Simulation summary

We ran DFT (r2SCAN) on strontium mononitride [#12] ([100], [010] shear strain component = +4.5%) and found that its DOS within ~0.2 eV of EF is 0.498 states/eV per atom, its energy relative to the unstrained structure is 2.708 meV/atom and its shearing stress is 0.897 GPa.
When Ta3Ti3WIr5 [Cmm2] (at 10 GPa) is calculated with MS-B86bl, the theoretical bandgap energy is 0.00 eV.